Calculated properties

[PET-MAD-S 1.6 (machine-learned potential)] Cs2AuBr (R3m): mean atomic volume = 47.6 A^3/atom
[HSE06 hybrid DFT] Sc6CuAuIn4 (#139): mean atomic volume = 21.2 A^3/atom
[DFT (PBEsol)] GaB2 (P6/mmm) (remark: without LO-TO splitting): ω_max(Γ) = 898 1/cm
[PET-MAD-S 1.6 (machine-learned potential)] Ta3ZrC4 (P-6m2): mean atomic volume = 11.6 A^3/atom
[r2SCAN meta-GGA] Mg3Ir2Ag (P4/mmm): DOS near E_F (about ±0.2 eV) = 0.292 states/eV per atom, direction-averaged Drude plasma frequency = 5.649 eV, intraband plasma frequency ω_p (E ∥ ab) = 5.699 eV, ω_p ∥ c = 5.548 eV, direction-averaged ρλ = 13.09 10⁻¹⁶ Ω m², product of resistivity and electron mean free path in the ab plane = 12.48 10⁻¹⁶ Ω m²
[r2SCAN meta-GGA] Ca4Pt2FeNiN2 (#139), (001) biaxial strain, ε = -0.8%: mean atomic volume = 17.3 A^3/atom
[HSE06 hybrid DFT] Li2ScTlS2Se2 (#1): calculated minimum direct band gap = 2.873 eV
[DFT (PBEsol)] MgAg5 (#189): mean atomic volume = 16.9 A^3/atom
[vdW-DF2] TiPd2 (#139), uniaxial strain ∥ [100]: +3%: DOS near E_F (about ±0.2 eV) = 0.645 states/eV per atom, avg. Fermi velocity v_F = 3.130 10⁵ m/s, uniaxial tensile stress (negative in compression) = -0.278 GPa
[PET-MAD-S 1.6 (machine-learned potential)] GaAl2BSb4 (#156): bulk elastic modulus = 57 GPa
[EAM (force field)] L21 TaNi2Al: mean atomic volume = 13.7 A^3/atom
[r²SCAN+D3(BJ)-ATM] Zr4Ta4AgAu3 (#107): mean atomic volume = 19.0 A^3/atom
[r2SCAN meta-GGA] Sn4Te4SeS (#10) (remark: doubtful): DOS near E_F (about ±0.2 eV) = 0.458 states/eV per atom
[AM05] Ag4InSn (#38) (remark: doubtful: it includes the strain energy of another functional's geometry): enthalpy of mixing ΔH_mix from the Cmcm end members Ag2In and Ag2Sn = -8.062 meV per atom
[TASK] Na2LiRhH6 (P-3m1), +1.6% biaxial strain in the (0001) plane, other dimensions held: calculated minimum direct band gap = 4.361 eV
[r2SCAN meta-GGA] 2H-Si, uniaxial strain ∥ [0001]: +0.5%: softest optical mode frequency at q = 0 (negative if unstable) = 111.6 1/cm, orientation-averaged phonon thermal conductivity at room temperature = 126.9 W/(m·K), κ_ph(300 K) perpendicular to the c axis = 131.8 W/(m·K), κ_L along the c axis at room temperature = 117.2 W/(m·K), directionally averaged lattice thermal conductivity at room temperature without isotope scattering = 135.1 W/(m·K) [measured: unstrained Si (Fd-3m): thermal conductivity 150 W/(m K) (bulk); unstrained Si (diamond, Fd-3m): thermal conductivity 1.5 W/(cm K)]
[PET-MAD-S 1.6 (machine-learned potential)] HgGa4Bi4Se (R3m): Hill shear modulus = 21.83 GPa, polycrystalline Young's modulus (Hill) = 55.99 GPa, second-order elastic constant C11 = 74.88 GPa, second-order elastic constant C12 = 27.06 GPa, second-order elastic constant C13 = 23.84 GPa, second-order elastic constant C33 = 87.10 GPa
[PET-OMAD-S (machine-learned potential)] Ta2PdRh3Al2 (#107): polycrystalline shear wave velocity = 2.888 km s⁻¹, Debye temperature Θ_D from the average sound velocity = 394.5 K
[r²SCAN+D3(BJ)] MgHgSe2 (#156) (remark: doubtful: it includes the strain energy of another functional's geometry): E_f = -0.85 eV atom⁻¹
[RPA@r²SCAN] CdSiN2 (#119): E_f = 0.51 eV atom⁻¹
[DFT (PBEsol)] B2AsP (#115), (2,2) superlattice: mean atomic volume = 12.6 A^3/atom
[MACE-MPA-0 (machine-learned potential)] BaLa2Pt (R3m): E_f = -0.58 eV atom⁻¹
[r2SCAN meta-GGA] BaScAu2Ga2 (P-3m1) (remark: without LO-TO splitting): ω_max(Γ) = 214 1/cm
[r2SCAN meta-GGA] Ba2GeO4 (I4/mmm), +1% uniaxial strain along [001] (remark: without LO-TO splitting): ω_max(Γ) = 524 1/cm